First-principles data

When RhCu₃Al₈ (C2) is calculated with MACE-MPA-0 (machine-learned potential), the atomic volume is 15.1 A^3/atom.

When Sn₂Si₆C₇Ge (P3m1) (-2% biaxial strain parallel to (0001)) is calculated with DFT (PBEsol), the unit cell dimension a is 3.192 Å, the c is 23.65 Å, the crystal density is 4.476 g/cc, the mean nearest-neighbour (NN) spacing is 1.972 Å, the minimum first-shell distance around Si is 1.844 Å and the distance from Si to its farthest first-shell neighbor is 1.944 Å.

We ran DFT (PBEsol) on ScAl₆C₂Te₂ (Pm) and found that its Al-site bond distance averaged over the first neighbor shell is 2.114 Å.

When ordered ZrGe₀.₅Si₀.₅O₄ (I4̄) (uniaxial strain ∥ [110]: -1.2%) is calculated with MACE-MPA-0+D3(BJ) (machine-learned potential), the atomic volume is 10.4 A^3/atom.

When ZrN (P63/mmc) (+2.25% shear strain between [11-20] and [0001]) is calculated with r2SCAN meta-GGA (remark: doubtful), the average band velocity magnitude at EF is 4.703 10⁵ m/s.

We ran PBE+D3(BJ) on MoVS4 (P-6m2) and found that its formation enthalpy is -1.00 eV/atom.

We ran DFT (PBEsol) on LaTiSi₂ (Pmn2₁) (+1% biaxial strain parallel to (001)) and found that its atomic volume is 19.9 A^3/atom.

When CdHgZnS₃ (P3m1) (+2% (0001) biaxial strain, out-of-plane dimension fixed) is calculated with PET-MAD-S 1.6 (machine-learned potential), the strain energy Es is 7.536 meV/atom and the avg. in-plane stress (+ = tension) is 2.464 GPa.

We ran LAK on Y₂Sc₂InN₅ (R3m) (-4.5% biaxial strain parallel to (112̄0)) (remark: doubtful) and found that its conduction-band effective mass is 0.39 m₀.

When MoReSn₂S₈ (Pmm2) (+1% [001] uniaxial strain, lateral dimensions fixed) is calculated with rev-vdW-DF2, the mean nearest-neighbour (NN) spacing is 2.446 Å, the minimum first-shell distance around Re is 2.387 Å and the distance from Re to its farthest first-shell neighbor is 2.413 Å.

When Al₄NPAs₂ (R3m) is calculated with GFN1-xTB (tight binding), the atomic volume is 19.2 A^3/atom.

We ran r2SCAN meta-GGA on ordered Mg₀.₅Zn₀.₅Te (R3m) (under an applied pressure of 0.5 GPa) and found that its calculated lowest direct bandgap is 1.963 eV.

We ran PBE+D3(BJ) on IrPtO4 (P-3m1) (+1.6% biaxial strain in the (0001) plane, other dimensions held) and found that its DOS within ~0.2 eV of EF is 0.466 states/eV per atom and its avg. in-plane stress (+ = tension) is 6.991 GPa.

When hcp Hf (P63/mmc) (+1% uniaxial strain along [11-20]) is calculated with r2SCAN meta-GGA, the DOS within ~0.2 eV of EF is 0.659 states/eV per atom, the average band velocity magnitude at EF is 4.667 10⁵ m/s, the strain energy Es is 0.971 meV/atom and the σ_uniaxial (tensile > 0) is 1.443 GPa.

We ran r2SCAN meta-GGA on a sheet of WMoSe4 and found that its hole conductivity effective mass (directional harmonic mean) is 0.501 m₀.

We ran PET-MAD-S 1.6+D3(BJ) (machine-learned potential) on cubic perovskite CsPbI₃ (under an applied pressure of 2 GPa) and found that its lowest ω_opt(Γ) (< 0 if imaginary) is 10.41 cm-1.